Simulation summary

BaBiF₆ in Cmme | GGA-PBEsol | E_f: -2.77 eV/atom
HgPdV₂S₄ in C2/m, spin polarisation off | r²SCAN | mass per unit volume: 6.30 g/cc | crystal binding energy relative to isolated atoms: 3.93 eV/atom | DOS(E_F): 0.615 per eV per atom